Na₃TlCl₆ in C2
functional: r2SCAN+rVV10
closest Tl–Cl contact distance: 2.59 Å
closest Na–Cl contact distance: 2.74 Å